Calculated properties

[r2SCAN + spin-orbit coupling] monoclinic zinc tungstate: spin splitting ΔEVB = 0.00 meV, valence-band linear Rashba/Dresselhaus spin-splitting coefficient = 0.00 eV Å, spin-splitting energy ΔE (CB) = 0.00 meV, spin-splitting strength α in the conduction band = 0.00 eV Å
[r2SCAN + spin-orbit coupling] tetragonal Ga₃Sn₅F₁₉ (space group I4cm, No. 108): r2SCAN gap with SOC = 4.23 eV